First-principles data

Q: What does r2SCAN+rVV10 give for the (100) surface of Cs2NiBr5 (space group I4mm) (18.8 Å film)?
A: The conduction band minimum below the vacuum level is 5.8 eV.

Q: What does r2SCAN give for the (100) In2AlPAs2 surface (space group I-4m2, No. 119) (4.2 Å thick layer)?
A: The conduction band minimum below the vacuum level is 3.5 eV.

Task: estimate the r2SCAN result for a sheet of WO2Cl2 (space group Cc, No. 9) (1L nanosheet).
Answer: conduction band minimum below the vacuum level 5.8 eV

Q: What does HISS+SOC give for the (010) La2WO6 surface (space group Pmn21, No. 31) (8.8 Å thick layer)?
A: The conduction band minimum below the vacuum level is 2.6 eV.

Task: estimate the PBEsol result for the (100) Rb2UO4 surface (space group I4/mmm, No. 139) (8.7 Å thick layer).
Answer: conduction band minimum below the vacuum level 2.3 eV

Task: estimate the HSE06 result for the (100) AgSbS2 surface (space group P4mm, No. 99) (8.2 Å thick layer).
Answer: conduction band minimum below the vacuum level 4.3 eV

Task: estimate the vdW-DF3-opt1 result for the (110) Mg2CdN2 surface (space group I4/mmm, No. 139) (8.8 Å thick layer).
Answer: conduction band minimum below the vacuum level 4.0 eV

Task: estimate the HSEsol result for the (11-20) Sr3Bi2 surface (space group P-3m1, No. 164) (5.6 Å thick layer).
Answer: conduction band minimum below the vacuum level 2.7 eV

Q: What does HSE06 give for the (010) Sr5SnSe6 surface (space group C2/m, No. 12) (13.1 Å thick layer)?
A: The conduction band minimum below the vacuum level is 1.6 eV.

Task: estimate the r2SCAN result for the (11-20) Li2BaSrBi2 surface (space group P-3m1, No. 164) (4.9 Å thick layer).
Answer: conduction band minimum below the vacuum level 2.4 eV

Task: estimate the vdW-DF2 result for the (11-20) BeCd2ZnS4 surface (space group R3m, No. 160) (7.7 Å thick layer).
Answer: conduction band minimum below the vacuum level 4.5 eV

Task: estimate the vdW-DF3-opt2 result for the (100) ordered Ga0.2Al0.8As surface (space group I-4m2, No. 119) (6.0 Å thick layer).
Answer: conduction band minimum below the vacuum level 5.1 eV

Task: estimate the MVS result for the (110) Sc4GeTe4 surface (space group C2/m, No. 12) (15.1 Å thick layer).
Answer: conduction band minimum below the vacuum level 4.3 eV

Q: What does GAM give for the (110) NiAsO4 surface (space group I41md, No. 109) (13.2 Å thick layer)?
A: The conduction band minimum below the vacuum level is 7.2 eV.

Q: What does vdW-DF3-opt2 give for the (110) ordered Ga0.2Al0.8N surface (space group I4/m, No. 87) (4.6 Å thick layer)?
A: The conduction band minimum below the vacuum level is 3.9 eV.

Q: What does HSE06+D3(BJ) give for a sheet of AsP (space group C2/m, No. 12) (1L nanosheet)?
A: The conduction band minimum below the vacuum level is 3.8 eV.